Calculated properties

1. perovskite BaTiO3 with 2 Gd for Ba and 1 Ba vacancy in 8 formula units, lowest arrangement found, stress-free, space group P4mm, pseudocubic axes a ≤ b ≤ c: r²SCAN+rVV10 (remark: not checked against measurements; functionals give different forms of the perovskite cell; the cell is polar, so this may be a frozen ferroelectric's response; includes local shifts around the defects) polarization estimated from nominal ionic charges 48.8 μC cm⁻²
2. anatase TiO$_{2}$ supercell of 16 formula units with 3 V and 1 Li substituting for Ti, stress-free P1 structure, lowest-energy arrangement identified, parent anatase axes, a ≤ b: r²SCAN+rVV10 (remark: not checked against measurements; the cell is polar, so this may be a frozen ferroelectric's response; includes local shifts around the defects) polarization estimated from nominal ionic charges 8.5 μC cm⁻²